Computed values

r2SCAN+rVV10 predicts that monoclinic Ba₂ZnAsN in P2₁/m, #11 has a one-dimensional rms displacement of Ba atoms at 298 K of 0.101 angstrom, a one-dimensional rms displacement of Zn atoms at 298 K of 0.100 angstrom, a one-dimensional rms displacement of As atoms at 298 K of 0.102 angstrom and a one-dimensional rms displacement of N atoms at 298 K of 0.111 angstrom.
r2SCAN+rVV10 predicts that tetragonal ordered Cd₀.₂₅Zn₀.₇₅Se in P4̄m2, #115 has a one-dimensional rms displacement of Cd atoms at 298 K of 0.131 angstrom, a one-dimensional rms displacement of Zn atoms at 298 K of 0.116 angstrom and a one-dimensional rms displacement of Se atoms at 298 K of 0.103 angstrom.
r2SCAN meta-GGA predicts that trigonal Ce₂N₂Se in P3̄m1, #164 has a one-dimensional rms displacement of Ce atoms at 298 K of 0.064 angstrom, a one-dimensional rms displacement of N atoms at 298 K of 0.083 angstrom and a one-dimensional rms displacement of Se atoms at 298 K of 0.081 angstrom.
r2SCAN meta-GGA gives monoclinic K₂B₂S₇ in C2/c, #15 a one-dimensional rms displacement of K atoms at 298 K of 0.170 angstrom, a one-dimensional rms displacement of B atoms at 298 K of 0.128 angstrom and a one-dimensional rms displacement of S atoms at 298 K of 0.139 angstrom.
r2SCAN+U predicts that rhombohedral NiMnCr₂O₆ in R3, #146 has a one-dimensional rms displacement of Ni atoms at 298 K of 0.060 angstrom, a one-dimensional rms displacement of Mn atoms at 298 K of 0.050 angstrom, a one-dimensional rms displacement of Cr atoms at 298 K of 0.052 angstrom and a one-dimensional rms displacement of O atoms at 298 K of 0.063 angstrom.
r2SCAN+rVV10 gives tetragonal KGdTe₄ in P4/nbm, #125 a one-dimensional rms displacement of K atoms at 298 K of 0.155 angstrom, a one-dimensional rms displacement of Gd atoms at 298 K of 0.110 angstrom and a one-dimensional rms displacement of Te atoms at 298 K of 0.119 angstrom.
r2SCAN meta-GGA predicts that Y4O4S3 in Amm2 has a one-dimensional rms displacement of Y atoms at 298 K of 0.071 angstrom, a one-dimensional rms displacement of O atoms at 298 K of 0.077 angstrom and a one-dimensional rms displacement of S atoms at 298 K of 0.096 angstrom.
r2SCAN meta-GGA predicts that Ca3Zr2SnN6 in C2/m has a one-dimensional rms displacement of Ca atoms at 298 K of 0.067 angstrom, a one-dimensional rms displacement of Zr atoms at 298 K of 0.064 angstrom, a one-dimensional rms displacement of Sn atoms at 298 K of 0.062 angstrom and a one-dimensional rms displacement of N atoms at 298 K of 0.068 angstrom.
r2SCAN meta-GGA predicts that hexagonal dinickel phosphide has a one-dimensional rms displacement of Ni atoms at 298 K of 0.094 angstrom and a one-dimensional rms displacement of P atoms at 298 K of 0.074 angstrom.
r2SCAN meta-GGA gives monoclinic YSc₃O₆ in P2₁/m, #11 a one-dimensional rms displacement of Y atoms at 298 K of 0.061 angstrom, a one-dimensional rms displacement of Sc atoms at 298 K of 0.063 angstrom and a one-dimensional rms displacement of O atoms at 298 K of 0.070 angstrom.
r2SCAN meta-GGA predicts that rhombohedral Bi₆SeO₁₂ in R3̄, #148 has a one-dimensional rms displacement of Bi atoms at 298 K of 0.092 angstrom, a one-dimensional rms displacement of Se atoms at 298 K of 0.091 angstrom and a one-dimensional rms displacement of O atoms at 298 K of 0.118 angstrom.
r2SCAN meta-GGA predicts that Zn2OS in I-42d has a one-dimensional rms displacement of Zn atoms at 298 K of 0.096 angstrom, a one-dimensional rms displacement of O atoms at 298 K of 0.086 angstrom and a one-dimensional rms displacement of S atoms at 298 K of 0.089 angstrom.
r2SCAN meta-GGA predicts that rhombohedral MgB₉N in R3̄m, #166 has a one-dimensional rms displacement of Mg atoms at 298 K of 0.104 angstrom, a one-dimensional rms displacement of B atoms at 298 K of 0.057 angstrom and a one-dimensional rms displacement of N atoms at 298 K of 0.054 angstrom.
r2SCAN+U gives rhombohedral FeF3 in R-3c a one-dimensional rms displacement of Fe atoms at 298 K of 0.080 angstrom and a one-dimensional rms displacement of F atoms at 298 K of 0.114 angstrom.
r2SCAN+rVV10 gives PtTe2 in P-3m1 a one-dimensional rms displacement of Pt atoms at 298 K of 0.081 angstrom and a one-dimensional rms displacement of Te atoms at 298 K of 0.087 angstrom.
r2SCAN meta-GGA gives cubic zinc dioxide a one-dimensional rms displacement of Zn atoms at 298 K of 0.075 angstrom and a one-dimensional rms displacement of O atoms at 298 K of 0.074 angstrom.